DFT results

DFT-HSE06 run on Si3C (P-3m1) finished: theoretical bandgap = 0.00 eV
DFT (LDA) run on ordered IrPTe0.5S0.5 (P21) finished: theoretical bandgap = 0.83 eV
DFT-HSE06 run on Cu2Ni (P-3m1) finished: theoretical bandgap = 0.00 eV
DFT-HSE06 run on TlSbF6 (C2/m), -0.5% biaxial strain in the (001) plane finished: theoretical bandgap = 5.36 eV